First-principles data

At the r2SCAN on r2SCAN+rVV10 geometries level, a surface Si atom (bonded to 3 N, and to Cl of the adsorbate; 0.1 Å above the adsorbate-free surface's top heavy atom) beside intact adsorbed HCl on bare β-Si3N4(10-10) (coverage 0.76 per nm²) (remark: at best metastable, as a reacted form is lower) shows a Bader charge of Si (ground state) of 3.00 e and a Bader charge of Si (with the core hole, counting its charge) of 2.87 e.
According to r2SCAN on r2SCAN+rVV10 geometries, a surface Si atom (bonded to 3 C, and to C of the adsorbate; level with the adsorbate-free surface's top heavy atom) beside intact adsorbed pyridine on bare 4H-SiC(11-20) (coverage 0.93 per nm²) has a Bader charge of Si (ground state) of 2.75 e and a Bader charge of Si (with the core hole, counting its charge) of 1.72 e.